Calculated properties

When a surface O atom (bonded to Si, and to W of the adsorbate; 0.1 Å above the adsorbate-free surface's top heavy atom) beside the adsorbed product of the step O-WF5* + BEt3 → O-WEtF4* + BEt2F (earlier: WF6 binds at O-H and loses F as HF) on (101)-oriented α-cristobalite SiO2 with a single-silanol surface concentration of 4.9 × 10¹⁴ cm⁻² (adsorbate coverage of 0.61 per nm²) is calculated with PBEsol ΔSCF on r2SCAN+rVV10 geometries (remark: its lab check passed, but had no case like this; the product may have lower forms), the O 1s core-electron binding energy (CEBE) from the adsorbate-free substrate's vacuum level on a scale anchored to one measured line is 538.40 eV and the XPS chemical shift of O 1s from the substrate component is 0.46 eV.